DFT results

According to r2SCAN+rVV10, the etch step (*O)SiF3 + HBr(g) → *OH + SiBrF3(g) (HBr breaking the last Si-O back bond; once the site has reacted with 2 HF) on amorphous SiO2 with 4.1 OH per nm² (at the Si that starts bonded to F at 1.56, F at 1.57, F at 1.57 and O at 1.60 Å, whose 1.60 Å bond breaks, 1.45 nm² cell) (remark: one patch of a glass that a learned potential made; one site of one small amorphous model; the surface is metastable, as it has a lower form; charges from the smooth valence density) has a Bader charge QB (reacting Si, TS) of 3.23 e, a Bader charge QB (reacting O, TS) of -1.56 e, a Bader charge QB (reacting Br, TS) of -0.62 e and a Bader charge QB (reacting H, TS) of 0.64 e.